DFT results

[r2SCAN] TiAgIn2 [P4/mmm]: average imaginary part of the interband relative permittivity (800–2500 nm) = 30
[r2SCAN shifted to the HSE06 gap] YAg2AsSe4 [P2/m]: calculated onset energy in excess of the band gap Eg = 0.72 eV, threshold energy for direct absorption of 10 per micrometer = 1.85 eV, linear absorption coefficient (direct transitions, 589 nm) = 33 per μm, maximum theoretical PV efficiency for a 0.5-micrometer-thick absorber (direct absorption only) = 4.1 %
[r2SCAN] orthorhombic Ag5Au2Ge [Pbam]: volume per atom = 17.4 Å³ per atom
[r2SCAN] Pd8AgAl2 [Immm]: plasma frequency ωp = 4.20 eV, rms Fermi velocity ⟨v_F²⟩^(1/2) = 5.12 ×10⁵ m/s, interconnect figure of merit ρλ = 15.8 ×10⁻¹⁶ Ω m², minimum unscreened plasma frequency = 4.14 eV, ħω_p (max) = 4.25 eV, product of bulk resistivity and mean free path (ρ0λ) along the optimal axis = 14.9 ×10⁻¹⁶ Ω m²
[r2SCAN+rVV10] C6H6N4O3Pb [P-1]: band gap pressure coefficient = -52.7 meV/GPa, calculated V(dE_g/dV) = 1.15 eV, calculated dE_g^dir/d ln V = 1.25 eV, incompressibility K = 21.7 GPa
[r2SCAN+rVV10] monoclinic BaBSe3 [P2_1/c]: CBM effective mass = 1.00 m0
[r2SCAN+U] Li2CoBr4 [P2/m]: density of states effective mass for electrons = 16 m0, effective DOS Nc (T = 300 K) = 1.6e+21 per cm³, CB1–CB2 separation within the CBM spin channel = 0.44 eV, valence-band hole effective mass = 1.5 m0, density-of-states mass md* for holes = 4.7 m0, Nv at room temperature = 2.6e+20 per cm³
[r2SCAN] orthorhombic Sr3Sc2In9 [Immm]: density of electronic states at εF = 0.46 per eV per atom
[r2SCAN] monoclinic Na3CeZr2S6 [C2/m]: volume per atom = 21.5 Å³ per atom
[r2SCAN+rVV10] monoclinic Sn4SbAsSe2 [P2/m], 119Sn Mössbauer spectrum: average isomer shift relative to CaSnO3 or SnO2 = 2.99 mm/s
[r2SCAN] orthorhombic HfCoRhCu [Pmmm]: ρλ figure of merit along the worst transport axis = 35.0 ×10⁻¹⁶ Ω m², current spin polarization = -38 %
[r2SCAN shifted to the HSE06 gap] monoclinic Li4TiTcO6 [C2]: threshold energy for direct absorption of 1 per micrometer = 3.27 eV, calculated onset energy in excess of the band gap Eg = 0.16 eV, threshold energy for direct absorption of 10 per micrometer = 3.84 eV, linear absorption coefficient (direct transitions, 589 nm) = 0.00 per μm, maximum theoretical PV efficiency for a 0.5-micrometer-thick absorber (direct absorption only) = 2.4 %
[r2SCAN] orthorhombic Y2MnN3 [Immm]: distance between the nearest manganese and nitrogen atoms = 1.87 Å, distance between the nearest yttrium and nitrogen atoms = 2.32 Å
[r2SCAN] orthorhombic CsLu2F7 [Cmmm]: me* along a = 0.53 m0, electron effective mass along c = 0.54 m0, effective electron mass in the b direction = 0.56 m0
[r2SCAN] Ba2Sn6Bi [P-3m1]: bulk modulus B0 = 42 GPa
[r2SCAN] monoclinic CaIr3P2 [C2/m]: real part of the dielectric function at 633 nm = 7.9, imaginary permittivity ε″ at 633 nm = 19